Simulation summary

Ag2ZrCs2Po4 [C222, orthorhombic] / r2SCAN+rVV10 / calculated least direct gap 1.54 eV / calculated band gap with spin-orbit coupling 1.20 eV